r2SCAN meta-GGA run on osmium arsenide Os3As2 (P-3m1, no. 164) (remark: without LO-TO splitting) finished: highest phonon wavenumber at q = 0 (without LO–TO splitting) = 276 cm⁻¹
EAM (force field) run on intermetallic TaMo6 (R-3m, no. 166), -1% biaxial strain in the (0001) plane (remark: without LO-TO splitting) finished: highest phonon wavenumber at q = 0 (without LO–TO splitting) = 254 cm⁻¹
DFT (PBEsol) run on Ba2LaTaO6 (R-3), +2.4% uniaxial strain along [1-100] (remark: without LO-TO splitting) finished: highest phonon wavenumber at q = 0 (without LO–TO splitting) = 763 cm⁻¹
GFN1-xTB (tight binding) run on InGa2P2As (I-4m2, no. 119), at 1 GPa (remark: without LO-TO splitting) finished: highest phonon wavenumber at q = 0 (without LO–TO splitting) = 344 cm⁻¹
r2SCAN meta-GGA run on CdZnSSe (P-4m2) (remark: without LO-TO splitting) finished: highest phonon wavenumber at q = 0 (without LO–TO splitting) = 299 cm⁻¹
HSE06 hybrid DFT run on sodium manganese selenide NaMnSe2 (I-4m2, no. 119) (remark: without LO-TO splitting) finished: highest phonon wavenumber at q = 0 (without LO–TO splitting) = 258 cm⁻¹
DFT (PBEsol) run on layered perovskite Rb2MgF4, +2% uniaxial strain along [100] (remark: without LO-TO splitting) finished: highest phonon wavenumber at q = 0 (without LO–TO splitting) = 425 cm⁻¹
PET-OMat-S (machine-learned potential) run on intermetallic PdNiSn (P42/mmc, no. 131) (remark: without LO-TO splitting) finished: highest phonon wavenumber at q = 0 (without LO–TO splitting) = 262 cm⁻¹